Calculated properties

When ordered LiMg0.5Zn0.5H3 (R3, #146) (under 12 GPa pressure) is calculated with HSE06 hybrid DFT, the mean atomic volume is 7.3 Å3/atom.
We ran PET-MAD-S 1.6 (machine-learned potential) on SnGeTe2 (Pm) and found that its mean atomic volume is 31.2 Å3/atom.
When SrNiH6 (R-3m) is calculated with AM05, the lowest ω_opt(Γ) (< 0 if imaginary) is 105.3 cm-1, the orientationally averaged electronic relative permittivity εr,∞ is 5.665, the n_avg (long-wavelength limit, mean over directions) is 2.380 and the optical birefringence (extraordinary minus ordinary) is 0.139.
When Cu2GaBSe4 (I-4, #82) is calculated with PBE0, the theoretical energy gap is 2.75 eV.
When antiperovskite Ca3SnO (Pm-3m) (+1.5% biaxial strain in the (111) plane, other dimensions held) is calculated with HSE06 hybrid DFT, the theoretical energy gap is 0.43 eV.
When RuNi3Si8 (Pm-3m, #221) is calculated with TPSS (remark: doubtful: it includes the strain energy of another functional's geometry), the formation energy is -0.36 eV/atom.
When ScYInGa (P4mm, #99) (constrained to the LaYInGa lattice) is calculated with WC+SOC, the DOS within ~0.2 eV of EF is 0.730 states/eV per atom and the average Fermi velocity is 3.792 10⁵ m/s.
We ran r2SCAN meta-GGA on NbGa3 (I4/mmm, #139) and found that its lowest ω_opt(Γ) (< 0 if imaginary) is 85.98 cm-1.
We ran DSH on CsNaOsO4 (I-4, #82) ((100) in-plane biaxial strain of -1%) and found that its theoretical energy gap is 5.08 eV.
We ran SCAN+rVV10 on ordered KSi0.5Ge0.5H3 (Pm, #6) and found that its theoretical energy gap is 2.30 eV.
When NbIO4F2 (P1, #1) is calculated with rVV10, the formation energy is -1.93 eV/atom.
We ran GAM on BaPdSn2 (R-3m, #166) (remark: without LO-TO splitting) and found that its highest phonon wavenumber at q = 0 (without LO–TO splitting) is 136 cm-1.
When CrCoNi2 (P4/mmm) (on the lattice of CrCoPt2) is calculated with DFT (PBEsol) (remark: doubtful), the lowest ω_opt(Γ) (< 0 if imaginary) is 118.6 cm-1.
We ran HSE06 hybrid DFT on TiRuPt (P63/mmc) and found that its theoretical energy gap is 0.00 eV.
We ran DFT (PBEsol) on KCuH2 (C2/m, #12) and found that its lowest ω_opt(Γ) (< 0 if imaginary) is 63.52 cm-1.
We ran SevenNet-0 (machine-learned potential) on Na2AuCuSe2 (C2/m, #12) and found that its lowest ω_opt(Γ) (< 0 if imaginary) is 18.15 cm-1.
When Cu2ZnGeSe3Te (Cm) is calculated with HSE06 hybrid DFT, the mean atomic volume is 23.4 Å3/atom.
We ran PET-OMat-S (machine-learned potential) on TiIrRhCd (F-43m) (remark: without LO-TO splitting) and found that its highest phonon wavenumber at q = 0 (without LO–TO splitting) is 198 cm-1.
We ran PET-MAD-S 1.6+D3(BJ) (machine-learned potential) on FrScSe2 (R-3m, #166) and found that its formation energy is -1.78 eV/atom.
We ran WC on L12 TiAl3 ((001) in-plane biaxial strain of +1%) and found that its DOS within ~0.2 eV of EF is 0.602 states/eV per atom, its average Fermi velocity is 5.118 10⁵ m/s, its strain energy Es is 1.828 meV per atom and its mean in-plane stress σ∥ (positive = tensile) is 2.132 GPa.
We ran SevenNet-l3i5 (machine-learned potential) on ordered Na0.5Li0.5Se (P-6m2, #187) and found that its formation energy is -0.86 eV/atom.
When BaSrPdMg (R3m, #160) is calculated with PET-OMat-S (machine-learned potential), the mean atomic volume is 38.8 Å3/atom.
We ran r2SCAN meta-GGA on LiAgGa2S4 (I-42m, #121) and found that its theoretical energy gap is 1.91 eV.
We ran SG4 on Ag2HgGeTe4 (I-4) (-1.5% biaxial strain in the (001) plane) and found that its strain energy Es is 1.735 meV per atom and its mean in-plane stress σ∥ (positive = tensile) is -0.598 GPa.